Simulation summary

Formula; Case; Functional; Remark; Result
otherwise H-covered 4H-SiC(000-1) with bilayer steps; "reaction SiH2(g) → SiH2* (addition to dangling bonds; the Si atom bridges the two sites) at two neighbouring atoms of a step's edge (bare Si and bare Si), 2.62 nm² cell"; ωB97M-V//r2SCAN+rVV10; "r2SCAN+rVV10 missed its lab check on barriers; a spin crossing wasn't calculated; a structure isn't fully relaxed; its electronic state is in doubt; the saddle may be that of another motion"; transition-state energy relative to the separated reactants -2.51 eV
m-ZrO2 (001) slab in vacuum (P21/c, 6 cation layers); surface cell: 2 × 1, adsorbates: none; r2SCAN+rVV10; "the same calculation in HSE06 missed its lab check; the k-mesh can miss a band edge"; bulk-referenced ionization potential (average of the two surfaces) 8.30 eV
H located at the Σ5 (001) twist grain boundary of fcc Rh; one segregated atom for every 0.72 nm² of boundary; RPBE; only its sign in r2SCAN was checked against measurements; Rice-Wang ΔW_sep per solute, most favorable free-surface site on either side of the fracture (< 0 embrittling) -0.51 eV
tetragonal (P4mm) PbTiO3(001) sandwiched between SrO-terminated SrRuO3(001) electrodes under short-circuit conditions; 17 cation planes thick, ending in TiO2, cubic perovskite SrRuO3 strained to fit the film, abrupt single-domain model, with Hf in place of all the outermost cations at its top interface, polarized toward the top interface, planes counted from the interface that the polarization points away from; r2SCAN+rVV10; not checked against measurements; "average cation charge from Bader analysis in cation layer 1 2.30 e; average cation charge from Bader analysis in cation layer 2 1.44 e; average cation charge from Bader analysis in cation layer 3 2.31 e; average cation charge from Bader analysis in cation layer 4 1.44 e; average cation charge from Bader analysis in cation layer 5 2.31 e; average cation charge from Bader analysis in cation layer 6 1.44 e"